[r2SCAN + spin-orbit coupling] CoLi₇N₄ in No. 137: spin-splitting energy ΔE (VB) = 0.00 meV, k-linear spin-splitting coefficient of the valence band = 0.00 eV Å, CB spin splitting = 0.00 meV, spin-splitting parameter α of the conduction band = 0.00 eV Å
[r2SCAN + spin-orbit coupling] AcNaF₄ in No. 123: spin-splitting energy ΔE (VB) = 0.00 meV, k-linear spin-splitting coefficient of the valence band = 0.00 eV Å, CB spin splitting = 0.00 meV, spin-splitting parameter α of the conduction band = 0.00 eV Å
[r2SCAN + spin-orbit coupling] AlAgNa₂As₂ in No. 72: spin-splitting energy ΔE (VB) = 0.00 meV, k-linear spin-splitting coefficient of the valence band = 0.00 eV Å, CB spin splitting = 0.00 meV, spin-splitting parameter α of the conduction band = 0.00 eV Å
[r2SCAN + spin-orbit coupling] Cu2ZnSiTe2S2 in Fmm2: spin-splitting energy ΔE (VB) = 7 meV, k-linear spin-splitting coefficient of the valence band = 0.32 eV Å, CB spin splitting = 0.00 meV, spin-splitting parameter α of the conduction band = 0.20 eV Å
[r2SCAN + spin-orbit coupling] PdMgF₆ in No. 163: spin-splitting energy ΔE (VB) = 0.00 meV, k-linear spin-splitting coefficient of the valence band = 0.00 eV Å, CB spin splitting = 0.00 meV, spin-splitting parameter α of the conduction band = 0.00 eV Å
[r2SCAN + spin-orbit coupling] ordered Ba₀.₅Ca₀.₅Te in No. 141: spin-splitting energy ΔE (VB) = 0.00 meV, k-linear spin-splitting coefficient of the valence band = 0.00 eV Å, CB spin splitting = 0.00 meV, spin-splitting parameter α of the conduction band = 0.00 eV Å
[r2SCAN + spin-orbit coupling] C13H9BrOS in P21: spin-splitting energy ΔE (VB) = 5 meV, CB spin splitting = 0.00 meV
[r2SCAN + spin-orbit coupling] BiSrO₃ in No. 146: spin-splitting energy ΔE (VB) = 4 meV, CB spin splitting = 6 meV, spin-splitting parameter α of the conduction band = 0.07 eV Å